r²SCAN+rVV10 predicts that Au3NbTe3Se in R3m has a density of 8.16 g/cm³ and a cohesive energy of 3.82 eV/atom.